Computed values

optB86b-vdW on r²SCAN geometries predicts that Ru<sub>i</sub> migration in hexagonal Ti (P6<sub>3</sub>/mmc) (remark: the same calculation in r2SCAN missed its lab check) has a highest saddle-point energy relative to the substitutional solute of 1.58 eV.